Simulation summary

We ran binary-encounter-Bethe (BEB) theory on G0W0 levels//ωB97X-D3(BJ) on gaseous C3F3 (name: trifluoropropargyl radical) (remark: not checked against measurements) and found that its σ_ion (total, electron impact, 70 eV) is 8.17 Å², its σ_ion (total, electron impact, 100 eV) is 8.53 Å², its σ_ion (total, electron impact, 200 eV) is 7.54 Å², its σ_ion (total, electron impact, 500 eV) is 4.85 Å² and its σ_ion (total, electron impact, 1000 eV) is 3.05 Å².
We ran HSE06 on r2SCAN geometries on an In atom (bonded to 5 O; to 6 O without the defect; 2.57 Å from the defect) at an O vacancy (charge +2; the missing O was bonded to 4 In; nearest metals In at 2.1 Å, In at 2.1 Å, In at 2.6 Å, In at 3.0 Å and In at 3.5 Å) in a-In2O3 (remark: such values missed their lab check, which had only other elements; a learned potential made the glass) and found that its quadrupole coupling constant C_Q of ¹¹⁵In is 150 MHz.
When a shorted parallel-plate capacitor made of (0001)-oriented WZ Al0.86Sc0.14N and (111)-oriented, vanadium-terminated VN electrodes (8 cation planes thick, ordered alloy with zigzag chains of the rarer cation, rock-salt VN strained to fit the film, abrupt single-domain model, at the interface that the polarization points toward) is calculated with r2SCAN+rVV10 (remark: not checked against measurements), the film–electrode spacing, measured from the outermost cations to the first electrode plane is 2.51 Å, the Δz_buckling (first electrode layer) is 0.60 Å, the Bader charge per unit area of the electrode half nearer the interface is -1.42 e/nm², the mean Bader charge q_Bader of the film's outermost N is -2.33 e and the maximum protrusion of film nitrogen beyond the film's outermost cations is -0.31 Å.
We ran LAK on r2SCAN geometries on an O atom (bonded to 1 Ga and 2 Zn; 3.08 Å from the defect) at an O vacancy holding one H (charge +1; as H on metal; the missing O was bonded to 1 Ga and 3 Zn; nearest metals Zn at 1.8 Å, Zn at 1.9 Å, Zn at 2.8 Å, Ga at 3.0 Å and Zn at 3.2 Å) in Ga-Zn-O in the amorphous phase (Ga:Zn at. ratio 1:2) (remark: such values missed their lab check; a learned potential made the glass; includes a lasting rearrangement of the glass; the sign means little, as η is near 1) and found that its nuclear quadrupole coupling constant C_Q of ¹⁷O is 3.63 MHz.